When CsCl-type LiAg(110) surface in Pm-3m (6.7 Å thin film) is calculated with revPBE, the surface energy is 0.64 J/m^2.
When the (111) surface of IrSi2 in Fm-3m (16.4 Å film) is calculated with r2SCAN meta-GGA, the surface energy is 1.14 J/m^2.
When the (11-20) surface of InGa2ScN4 (indium gallium scandium nitride) in P3m1 (6.7 Å thin film) is calculated with PET-OMAD-S (machine-learned potential), the surface energy is 1.40 J/m^2.
When the (001) surface of LaMnSi2 (lanthanum manganese silicide) in Cmcm (6.0 Å thin film) is calculated with RPBE (remark: doubtful: it includes the strain energy of another functional's geometry), the surface energy is 1.23 J/m^2.